The Se_P defect (next to 3 Mn and 6 Ni) in hexagonal MnNiP [P-62m] (16.7% Se) was studied in DFT-PBE, where its N(E) within ~0.4 eV of E_F equals 0.678 states/eV per atom, its spin polarisation of the electronic states near the Fermi level equals -39.03 %, its net spin magnetic moment per cell equals 13.39 Bohr magnetons and its largest single-site spin moment (m_max) equals 2.225 Bohr magnetons.
Within DFT-PBEsol, the B_C defect (next to 3 Hf, 1 Nb and 2 Ta) in monoclinic ordered HfTa0.5Nb0.5C2 [P2/m] (6.25% B) (remark: doubtful: the k-mesh, or the interpolation on it, may be too coarse) is found to have a N(E) within ~0.4 eV of E_F of 0.287 states/eV per atom.
Within DFT-PBEsol, the P_Ni[0] defect (11-fold site) in hexagonal Ni2P [P-62m] (27-atom cell) is found to have a N(E) within ~0.4 eV of E_F of 0.525 states/eV per atom.
monoclinic TaWSe4 [C2/m] was studied in PBE+D3(BJ) (remark: doubtful), where its N(E) within ~0.4 eV of E_F equals 0.449 states/eV per atom.
trigonal V2NbC3 [P-3m1] was studied in RPBE, where its N(E) within ~0.4 eV of E_F equals 0.539 states/eV per atom.
Within DFT-PBE, As substituting for Si in PtPdSi [F-43m] (1 in 8) is found to have a N(E) within ~0.4 eV of E_F of 0.471 states/eV per atom.
Within DFT (LDA), the In_Cu defect in tetragonal CuSnO2 [P4mm] (1 in 8) is found to have a N(E) within ~0.4 eV of E_F of 0.311 states/eV per atom.
A neutral Nb-on-Hf antisite in HfZrNbN3 [Imm2] (30-atom cell) was studied in PW91, where its N(E) within ~0.4 eV of E_F equals 0.323 states/eV per atom.
cubic ReO3 [Pm-3m] was studied in DFT-PBEsol (remark: doubtful), where its N(E) within ~0.4 eV of E_F equals 0.281 states/eV per atom.
Within vdW-DF, the V_S[0] defect (site 3 of 3) in trigonal TaMoS3Se [P3m1] (24-atom cell) is found to have a N(E) within ~0.4 eV of E_F of 0.234 states/eV per atom.
Within DFT-PBE, the As_P defect (next to 2 Mo and 4 W) in orthorhombic TaWMo2P4 [Pmm2] (under -0.8% of biaxial strain in the (001) plane (on the ordered crystal's own axes), 12.5% As) is found to have a N(E) within ~0.4 eV of E_F of 0.388 states/eV per atom.
A neutral Al-on-Cu antisite in AuCuAl4 [Cccm] (36-atom cell) was studied in DFT-PBEsol, where its N(E) within ~0.4 eV of E_F equals 0.327 states/eV per atom.
Within PBE+D2, cubic Si7C [P-43m] is found to have a N(E) within ~0.4 eV of E_F of 0.081 states/eV per atom.
NaPd3O4 [Pm-3n] was studied in DFT (r2SCAN) (remark: doubtful), where its N(E) within ~0.4 eV of E_F equals 0.387 states/eV per atom.
A neutral Co interstitial in IrCoSi4 [R-3m] (24-atom cell) was studied in DFT-PBEsol, where its N(E) within ~0.4 eV of E_F equals 0.339 states/eV per atom.
Within DFT-PBE, fluorite-type AuIn2 is found to have a N(E) within ~0.4 eV of E_F of 0.357 states/eV per atom.